First-principles data

r²SCAN+D3(BJ) predicts that La4Se3SCl4 (space group Pm) has a mean electronic relative permittivity of 6.146 and a long-wavelength refractive index (mean over directions) of 2.479.